Q: What does LAK on r2SCAN geometries give for an O atom (bonded to 1 In, 1 Ga and 2 Zn at 1.92 to 2.14 Å) in amorphous InGaZnO4 with a low mass density of 4.75 g cm⁻³ (defect-free, quenched sample 7) (remark: such values missed their lab check; a learned potential made the glass)?
A: The quadrupole coupling C_Q of ¹⁷O is -2.16 MHz.